DFT results

Formula; System; Functional; Result
ZrGa2-type TiAl₂ (100) surface; 7.8 Å slab; LDA; WF 4.32 eV
L10 PdNi (110) surface; 7.5 Å slab; r2SCAN; net magnetization 0.64 Bohr magnetons per atom